Calculated properties

Calculations on the reaction Mo(CO)6 → Mo(CO)5* + CO* at a full inhibitor layer of thiophene (bound by thiophene → C4H3S* + ½ H2; 3.9 per nm²) on clean TiN (100) facet (lateral cell area 1.78 nm², under 10 Pa of gas) with transition-state theory on r2SCAN+rVV10 (remark: not checked against measurements; from a constrained structure, not a true saddle; its electronic state is in doubt; the final products' energy is unknown; the inhibitors move aside, over an unknown barrier; with estimated vibrations) yield a log10 of the net rate per site in s⁻¹ at 150 °C, for this reaction in the absence of competing ones of -26.3, a log10 of the net rate per site in s⁻¹ at 250 °C, for this reaction in the absence of competing ones of -21.7 and a log10 of the net rate per site in s⁻¹ at 350 °C, for this reaction in the absence of competing ones of -18.5.

With transition-state theory on HSE06-D3(BJ)//r2SCAN+rVV10, we obtain for the reaction Co(CO)2* + H2 → Co(CO)(H2)* + CO on amorphous SiO₂ carrying chemisorbed O-Co(CO)₂* (from CoCp(CO)2 + O-H*, CpH eliminated), 4.1 OH per nm² (lateral cell area 1.45 nm², under 10 Pa of gas) (remark: not checked against measurements; a lower path may exist; no saddle was found; one patch of a glass that a learned potential made; the precursor's own reaction is doubtful; the slab has a lower form) a log10 of the net rate per site in s⁻¹ at 150 °C, for this reaction in the absence of competing ones of -8.1, a log10 of the net rate per site in s⁻¹ at 250 °C, for this reaction in the absence of competing ones of -5.6, a log10 of the net rate per site in s⁻¹ at 350 °C, for this reaction in the absence of competing ones of -3.9 and a log10 of the net rate per site in s⁻¹ at 450 °C, for this reaction in the absence of competing ones of -2.7.